Computed values

Q: What does rev-vdW-DF2 give for CaInI3 (space group P21/m, no. 11)?
A: The calculated band-gap energy is 2.63 eV.